Simulation summary

aluminium nitride (P63mc), wurtzite structure, under a constant hydrostatic tension of 2 GPa, in shear on (0001) along [1-100], other stresses relaxed, stress and strain counted from the hydrostatic state by r2SCAN => bond distance r_Al–N (bond with the largest elongation, shear strain 0%) 1.893 angstrom, bond distance r_Al–N (bond with the largest elongation, shear strain 1.4%) 1.897 angstrom, bond distance r_Al–N (bond with the largest elongation, shear strain 3.5%) 1.902 angstrom, bond distance r_Al–N (bond with the largest elongation, shear strain 7%) 1.913 angstrom, bond distance r_Al–N (bond with the largest elongation, shear strain 10.5%) 1.925 angstrom, bond distance r_Al–N (bond with the largest elongation, shear strain 14%) 1.937 angstrom